With DFT-PBEsol, we obtain for neutral V_{S} (next to 4 Bi and 2 Sb) in a sheet of Bi3SbS3Te3 (20-atom cell) (remark: doubtful) an electron affinity of 4.50 eV.